compound; symmetry; system; experiment; theory; calculated band gap Eg [eV]
cubic Mg2Y6N; Fm-3m; -; -; PBEsol+D3(BJ); 0.00
monoclinic Pd8TeSe; C2; +1% (001) biaxial strain; -; PBEsol+DMFT; 0.00
IrRh4; I4/m; -; -; PBEsol+DMFT; 0.00
cubic Fe3Si (triiron silicide); Fm-3m; [111] axis strained uniaxially by -4.5%; unstrained Fe3Si (Fm-3m): band gap = 0 eV (metallic, no gap); HSE06; 0.00
LaNi2O4; I41/a; -; -; r2SCAN; 0.00
monoclinic Ba3Sc2Bi4; C2/m; -; -; GW (G0W0 from PBE); 1.09
SrSn2NiF8; P2/m; -; -; HSE06; 3.39
Sc3CuPt; P2/m; -; -; vdW-DF3-opt2; 0.00